r2SCAN+rVV10 gives polar orthorhombic (Pca21) Hf0.5Zr0.5O2 with Gd on 6.25% of the cation sites and compensating vacancies on 1.56% of the O sites ((001) film at +2% biaxial strain, one quasi-random Hf15Zr15Gd2O63 cell, lowest unconstrained path found for polarization reversal in 32 formula units) (remark: 4f levels left out) a volume per cation at the transition state of 35.04 Å³ and a computed electronic band gap (at the transition state) of 3.83 eV.

r2SCAN+rVV10 predicts that polar orthorhombic (Pca21) Hf0.5Zr0.5O2 with Sc on 6.25% of the cation sites and W on 3.12% of the cation sites (stress-free, one quasi-random Zr15Hf14Sc2WO64 cell, uniform polarization reversal with oxygen crossing the cation planes, through Pbcm) has a volume per cation at the transition state of 32.55 Å³ and a computed electronic band gap (at the transition state) of 2.90 eV.

r2SCAN+rVV10 predicts that antipolar orthorhombic (Pbca) HfO2 with Ce on 12.5% of the cation sites (clamped to the polar phase's (001) plane at 0% biaxial strain, in its own lowest orientation, one quasi-random Hf28Ce4O64 cell) has a V/N_cation of 34.04 Å³ and a mean in-plane stress (tensile positive) of 1.5 GPa.

r2SCAN+rVV10 gives polar orthorhombic (Pca21) HfO2 with Ca on 6.25% of the cation sites and W on 6.25% of the cation sites (stress-free, one quasi-random Hf28Ca2W2O64 cell) a V/N_cation of 33.26 Å³ and a mean polar shift of the anions from ideal fluorite positions of 0.282 angstrom.

r2SCAN+rVV10 gives polar orthorhombic (Pca21) ZrO2 with Ba on 6.25% of the cation sites and Nb on 12.5% of the cation sites (stress-free, one quasi-random Zr26Nb4Ba2O64 cell, uniform polarization reversal with oxygen crossing the cation planes, through Pbcm) a volume per cation at the transition state of 34.16 Å³ and a computed electronic band gap (at the transition state) of 3.26 eV.

r2SCAN+rVV10 gives polar orthorhombic (Pca21) HfO2 with Y on 12.5% of the cation sites and compensating vacancies on 3.12% of the O sites ((001) film at 0% biaxial strain, one quasi-random Hf28Y4O62 cell, uniform polarization reversal with the polar and spacer layers swapping roles) a volume per cation at the transition state of 33.80 Å³ and a computed electronic band gap (at the transition state) of 4.47 eV.

r2SCAN+rVV10 predicts that polar orthorhombic (Pca21) HfO2 with Ba on 3.12% of the cation sites and Mo on 3.12% of the cation sites (stress-free, one quasi-random Hf30BaMoO64 cell, uniform polarization reversal with the polar and spacer layers swapping roles) has a volume per cation at the transition state of 34.66 Å³ and a computed electronic band gap (at the transition state) of 2.80 eV.

r2SCAN+rVV10 predicts that Ca and Si co-doped wurtzite Al0.75Sc0.25N (2.08% and 2.08% of cation sites, respectively) (stress-free, one quasi-random Al34Sc12SiCaN48 cell, lowest unconstrained path found for polarization reversal in 48 formula units) has a volume per cation at the transition state of 22.94 Å³, a c/a ratio at the transition state of 1.560 and a computed electronic band gap (at the transition state) of 3.60 eV.

r2SCAN+rVV10 gives t-phase ZrO2 (P42/nmc) doped with 3.12% Al (cation-site basis) and 1.56% H (anion-site basis) (stress-free, one quasi-random Zr31AlO63H cell) a V/N_cation of 33.36 Å³.

r2SCAN+rVV10 predicts that layered hexagonal AlN alloyed with Ca and Sn (4.17% and 4.17% of the cation sublattice, respectively), flat layers imposed (stress-free, one quasi-random Al44Ca2Sn2N48 cell) has a V/N_cation of 20.27 Å³ and a lattice constant ratio (c/a) of 1.264.

r2SCAN+rVV10 gives polar orthorhombic (Pca21) Hf0.5Zr0.5O2 with Sr on 6.25% of the cation sites and W on 6.25% of the cation sites (stress-free, one quasi-random Hf14Zr14Sr2W2O64 cell) a V/N_cation of 34.02 Å³ and a mean polar shift of the anions from ideal fluorite positions of 0.276 angstrom.

r2SCAN+rVV10 gives polar orthorhombic (Pca21) HfO2 with Lu on 6.25% of the cation sites and compensating vacancies on 1.56% of the O sites ((001) film at -2% biaxial strain, one quasi-random Hf30Lu2O63 cell, lowest unconstrained path found for polarization reversal in 32 formula units) a volume per cation at the transition state of 32.62 Å³ and a computed electronic band gap (at the transition state) of 3.94 eV.